| crystal | symmetry | system | method | remark | result | experiment |
|---|---|---|---|---|---|---|
| CdZnSbAs | Pca21 | (100) surface | r2SCAN | - | surface energy 0.41 J/m2 | - |
| Ti3B2N2 | R-3m | - | r2SCAN | - | shear modulus 227 GPa; Young's modulus 535 GPa | - |
| mercury vanadium oxide (HgVO3) | P-1 | - | r2SCAN | - | energy of formation -1.88 eV/atom | - |
| Ba3LaFeTi3O12 | R3m | - | a learned potential, harmonic, on a structure that the potential relaxed and DFT didn't | - | lowest optical phonon at Γ (negative if imaginary) by a learned potential 67 cm⁻¹; highest phonon at Γ without the LO shift by a learned potential 773 cm⁻¹; lowest phonon among the waves that double the cell (negative if imaginary) by a learned potential 64 cm⁻¹; most imaginary phonon (negative, or 0 if there is none) by a learned potential 0 cm⁻¹; top of the phonon spectrum by a learned potential 799 cm⁻¹; mean phonon frequency by a learned potential 318 cm⁻¹ | - |
| V3BC2 | Cmcm | - | r2SCAN | - | bulk modulus 294 GPa | - |
| Ga2Al4Sb3As3 | I-42d | - | r2SCAN+rVV10 with the gap of HSE06, with independent particles | - | highest principal long-wave refractive index 3.17; energy of the single oscillator that stands for its dispersion 4.2 eV | - |
| lanthanum molybdenum oxide (La7Mo7O30) | R3 | - | r2SCAN+U | the magnetic order is undecided | largest atomic moment 0.45 μB; magnetisation 0.06 T; lead of parallel spins over the best other order 0.0 meV per magnetic atom | - |
| Cu3Ge5P6 | I-43m | (310) facet | r2SCAN+rVV10 | may be polar | surface energy 1.01 J/m2 | - |
| iron silicide (Fe3Si) | Pm-3n | (221) facet | r2SCAN | - | surface energy 2.27 J/m2 | - |
| gallium tantalum oxide (GaTaO4) | Pnc2 | (210) facet | r2SCAN | - | surface energy 1.82 J/m2 | - |
| lithium yttrium sulfide (LiY3S4) | Pm-3m | - | r2SCAN, for the best-conducting or the mean polarisation | - | photon energy at which transitions between bands give an ε2 of 1 for the best-conducting or the mean polarisation 1.40 eV; energy of the lowest plasmon for the best-conducting or the mean polarisation 2.27 eV | - |
| BaAgCuSiTe4 | P31 | temperature: 300 | Boltzmann equation in the hybrid HSE06 | - | mean lattice thermal conductivity at 300 K by the Boltzmann equation in HSE06 0.56 W/(m K); lattice thermal conductivity in its worst direction at 300 K by the Boltzmann equation in HSE06 0.52 W/(m K); ratio of the best direction's lattice thermal conductivity to the worst's at 300 K by the Boltzmann equation in HSE06 1.11; mean width of the phonons, as a share of their frequency, in HSE06 at 300 K 5.0 %; share of the lattice thermal conductivity that is tunnelling between modes in HSE06 at 300 K 27 % | - |
| rock-salt CsH | Fm-3m | - | r2SCAN | - | calculated Kane energy of the transition across the least direct gap 1.26 eV | - |
| nickel aluminum silicide (NiAlSi) | Cmce | - | r2SCAN | - | bulk modulus 122 GPa | - |
| HOF | P212121 | (112) facet | r2SCAN+rVV10 | may be polar | surface energy 0.27 J/m2 | - |
| lithium copper antimonide (Li2CuSb) | F-43m | temperature: 300 | r2SCAN | - | lattice thermal conductivity in its best direction at 300 K by the Boltzmann equation in r2SCAN 3.90 W/(m K); mean lattice thermal conductivity with one isotope of each element at 300 K by the Boltzmann equation in r2SCAN 3.94 W/(m K); share of the heat-carrying phonons' scattering that is by four-phonon collisions in r2SCAN at 300 K 27 %; free path beyond which half of the heat is carried at 300 K by the Boltzmann equation in r2SCAN 11.4 nm; lattice thermal conductivity along a at 300 K by the Boltzmann equation in r2SCAN 3.90 W/(m K); lattice thermal conductivity along b at 300 K by the Boltzmann equation in r2SCAN 3.90 W/(m K) | - |
| intermetallic Os2TiAl | P4/mmm | (103) facet | r2SCAN | - | work function 4.56 eV | - |
| KLa2Ga3Ge5As4O2 | P21/m | - | HSE06 | - | calculated least direct gap 0.70 eV; density 5.23 g/cm³; energy above competing phases 1 meV/atom | - |
| As2S3 | P31 | - | r2SCAN+rVV10 | - | density 3.16 g/cm³; energy above competing phases 35 meV/atom; cohesive energy 3.21 eV/atom | As2S3 (auripigment (orpiment), P21/c): density 3.49 g/cm³; As2S3 (phase not stated): cohesive energy 3.32 eV per atom (heats of formation) |
| manganese iron nickel silicide (MnFeNiSi) | F-43m | - | r2SCAN | - | net moment 1.25 μB/atom | - |
| calcium nickel fluoride (CaNi8F24) | R32 | wavelength: 555, thickness: 200 | r2SCAN, for the best-conducting or the mean polarisation | - | energy of the lowest plasmon for the best-conducting or the mean polarisation 2.06 eV | - |
| YPd3O4 | Pm-3n | (211) surface | PBEsol | - | work function 4.89 eV | - |
| InSb2Se2S2Cl | C2/m | - | r2SCAN+rVV10 | - | bulk modulus 35 GPa | - |
| B4 ZnO | - | - | HSE06 with spin-orbit coupling where it matters, over all directions | - | mean electron mass 0.26 m_e | electron mass 0.24 m_e (wurtzite) |
| barium copper oxide (BaCu2O4) | Cmmm | - | r2SCAN+U | - | shear modulus 28 GPa; Young's modulus 75 GPa | - |
| lithium carbide (LiC8) | P6/mmm | - | r2SCAN | - | energy of formation -0.02 eV/atom | - |
| Be2Al2O5 | C2221 | - | r2SCAN | - | volume 8.0 Å³/atom | - |
| RbLuYSbO6 | C2 | - | r2SCAN | - | net moment 0.00 μB/atom | - |
| SmLu3Al2O9 | P21/c | - | r2SCAN | - | volume 13.3 Å³/atom | - |
| sodium boride (NaB12) | I-42m | - | r2SCAN | - | bulk modulus 197 GPa | - |
| beryllium zinc phosphide (BeZnP4) | P212121 | - | r2SCANh | - | volume 18.0 Å³/atom | - |
| hafnium aluminum nitride (Hf5Al3N) | P63/mcm | (21-32) facet | r2SCAN | - | surface energy 2.11 J/m2 | - |